We ran r2SCAN on a (001) slab of rock-salt VC (film 16.5 angstroms in thickness) and found that its density of electronic states g(E) within roughly 0.2 eV on either side of the Fermi level is 0.560 states/eV per atom.

We ran LDA on Hf2MnCo (space group P4/mmm) and found that its density of electronic states g(E) within roughly 0.2 eV on either side of the Fermi level is 0.609 states/eV per atom and its average Fermi velocity is 2.663 10⁵ m/s.